Computed values

r2SCAN+U predicts that LaCr3Ti4O12 in Im-3, no. 204 has a reflectance (450 nm) of 15 %, a reflectance (550 nm) of 20 %, a reflectance (633 nm) of 20 % and a reflectance (650 nm) of 19 %. DFT-r2SCAN gives EuNiGeSi in Cmcm, no. 63 a nearest neighbours (Ni–Si) of 2.31 Å, a nearest neighbours (Ni–Ge) of 2.36 Å and a nearest neighbours (Eu–Ge) of 3.11 Å. DFT-r2SCAN predicts that La3Ga8Al3 in Immm has a resistivity times mean free path along worst axis of 27.8 ×10⁻¹⁶ Ω m². DFT-r2SCAN predicts that Ti5Zn in P-62m has a unscreened plasma energy of free electrons of 1.62 eV, a least unscreened plasma energy over polarisations of 1.40 eV, a lowest plasmon of 15.66 eV, a plasmonic quality −ε1/ε2 at 633 nm of 0.13, a sunlight absorbed by an opaque piece of 39 % and a daylight through a 10 nm film of 19 %. r2SCAN+U predicts that Sr2ScMoO6 in P21/c, no. 14 has a mean Bader basin volume (Sr) of 16.0 Å³, a mean Bader basin volume (Sc) of 8.1 Å³, a mean Bader basin volume (Mo) of 9.1 Å³ and a mean Bader basin volume (O) of 13.3 Å³. r2SCAN+U shifted to the HSE06 gap gives Cs2SrU2O7 in I4/mmm, no. 139 a refractive index at long wavelengths of 1.93, an electronic permittivity of 3.71, a refractive index at 589 nm of 1.97, a birefringence at long wavelengths of 0.069, a birefringence at 589 nm of 0.070 and a Abbe number of 34. r2SCAN+rVV10 predicts that AuSnBi2 in P4/nmm, no. 129 has an electrons per atom (filled shells, Bi 6s) of 1.9, a band centre from the Fermi level (filled shells, Bi 6s) of -10.86 eV, an electrons per atom (filled shells, Bi 6p) of 3.1 and a band centre from the Fermi level (filled shells, Bi 6p) of -2.67 eV. DFT-r2SCAN gives CaZr4Zn5 in P4/mmm a colour CIELAB (L*) of 79, a colour CIELAB (a*) of -2, a colour CIELAB (b*) of 2 and a colour CIELAB (C*) of 3. r2SCAN+rVV10 gives Eu5Bi3 in P63/mcm, no. 193 a reflectance (450 nm) of 39 %, a reflectance (550 nm) of 39 %, a reflectance (633 nm) of 36 % and a reflectance (650 nm) of 36 %. DFT-HSE06 gives KMnPO4 in P-1, no. 2 a sizes of the largest moments within atomic spheres (Mn) of 4.14 μB. r2SCAN+rVV10 predicts that GaBi in C2/m has an elastic constant (C46) of 1.2 GPa. DFT-r2SCAN gives NbFeRhIr in I-4m2, no. 119 (remark: metallic, and in good metals electrons carry most of the heat) a bulk over shear modulus of 2.33, a longitudinal sound speed of 5.50 km/s, a transverse sound speed of 2.87 km/s, a mean sound speed of 3.22 km/s, a Debye temperature of 393 K and a minimum lattice thermal conductivity of 1.1 W/(m K). r2SCAN+rVV10 predicts that Cs2RbUBr8 in P2/m has a magnetisation of 0.023 T. DFT-r2SCAN predicts that NiAs-type NiTe has an interband ε2 (3 eV) of 6.8 and an interband ε2 (5 eV) of 8.5. DFT-r2SCAN predicts that ThIr3B2 in P6/mmm, no. 191 has a colour CIELAB (L*) of 79, a colour CIELAB (a*) of -1, a colour CIELAB (b*) of 7 and a colour CIELAB (C*) of 7. r2SCAN+rVV10 predicts that Ba4Sb2SiSe11 in Cmc21 has a density of 5.29 g/cm³. Experiment gives Ba4Sb2SiSe11 (orthorhombic) a density of 5.291 g/cm³ (170 K, X-ray density). DFT-r2SCAN predicts that Mg6AuIn in P-6m2, no. 187 has a volume of 20.4 Å³/atom. DFT-r2SCAN gives Pd5Au6Zn in Immm, no. 71 a plasma frequency of 5.43 eV, a rms Fermi velocity of 7.65 ×10⁵ m/s, a resistivity times mean free path of 13.6 ×10⁻¹⁶ Ω m², a lowest plasma frequency of 4.94 eV, a highest plasma frequency of 5.90 eV and a resistivity times mean free path along best axis of 12.0 ×10⁻¹⁶ Ω m². DFT-r2SCAN predicts that Tl3ThF7 in Cm, no. 8 has an electron mass (along b) of 0.67 m_e, an electron mass (at 8° from a) of 1.2 m_e and an electron mass (at 8° from the normal to the ab plane) of 2.6 m_e. r2SCAN+rVV10 shifted to the HSE06 gap predicts that C20H26N4NiO8 in P-1, no. 2 has a refractive index at long wavelengths of 1.77, an electronic permittivity of 3.13, a refractive index at 589 nm of 1.82, a birefringence at long wavelengths of 0.468, a birefringence at 589 nm of 0.541 and a Abbe number of 20. DFT-HSE06 predicts that V2O3(OH)3 in P-1 has a computed least direct gap of 1.41 eV. r2SCAN+SOC gives Rb4IBr3 in Cmmm, no. 65 a r2SCAN gap with the coupling of 4.33 eV. DFT-r2SCAN gives SrPt2SnSb in P21/m, no. 11 an interband ε2 (0.5 eV) of 43, an interband ε2 (0.75 eV) of 28, an interband ε2 (1 eV) of 25, an interband ε2 (1.25 eV) of 22, an interband ε2 (1.5 eV) of 18 and an interband ε2 (2 eV) of 13. DFT-r2SCAN predicts that Sr2Cu2Al in C2/c, no. 15 has a resistivity times mean free path along worst axis of 37.0 ×10⁻¹⁶ Ω m². DFT-r2SCAN gives PdGaAl in I4mm a mean Bader charge (Pd) of -1.34 e, a mean Bader charge (Ga) of -0.15 e and a mean Bader charge (Al) of 1.48 e. r2SCAN+U predicts that MgV2O2F6 in C2, no. 5 has a nearest neighbours (V–O) of 1.64 Å, a nearest neighbours (Mg–F) of 1.89 Å and a nearest neighbours (V–F) of 1.92 Å. DFT-r2SCAN gives YPtCuSn2 in I-4m2, no. 119 a colour CIELAB (L*) of 74, a colour CIELAB (a*) of 1, a colour CIELAB (b*) of 0.00 and a colour CIELAB (C*) of 1. r2SCAN+rVV10 gives C18H14N4OS in P21, no. 4 an energy above hull of 223 meV/atom, a cohesive energy of 5.20 eV/atom and a density of 1.47 g/cm³. DFT-HSE06 gives PrCu3Fe4O12 in Im-3 (remark: 4f levels left out) a computed least direct gap of 2.12 eV. DFT-r2SCAN predicts that V3PdC in C2/m, no. 12 has a mean Bader basin volume (V) of 10.6 Å³, a mean Bader basin volume (Pd) of 19.1 Å³ and a mean Bader basin volume (C) of 10.6 Å³. r2SCAN+rVV10 gives SrLaAgSe3 in Cmcm, no. 63 (remark: elastically unstable) a density of 5.81 g/cm³. DFT-r2SCAN gives Ba2Mg6ZnAl in R-3m a reflectance (450 nm) of 67 %, a reflectance (550 nm) of 66 %, a reflectance (633 nm) of 67 % and a reflectance (650 nm) of 66 %.